When wurtzite AlN co-doped with Ca (16.7% of cation sites) and Zr (16.7% of cation sites) ((0001) monodomain film, in-plane biaxial strain -3%, a single quasi-random Al$_{32}$Ca$_8$Zr$_8$N$_{48}$ configuration) is calculated with DFT-LDA (remark: the same calculation in r2SCAN+rVV10 missed its lab check), the effective piezoelectric coefficient d$_{33}$,f of a clamped film along the film normal is 4.54 pm/V. We ran DFT (PBEsol) on substoichiometric polar Pca2_1 HfO$_2$ with uncompensated oxygen vacancies occupying 1.56% of the O sublattice (film orientation: (001), biaxial strain: -2%, cell: Hf$_{32}$O$_{63}$, single domain, long axis: 1, polarization direction (fluorite reference): 3) (remark: not checked against measurements) and found that its effective piezoelectric coefficient d$_{33}$,f of a clamped film along the film normal is -2.19 pm/V.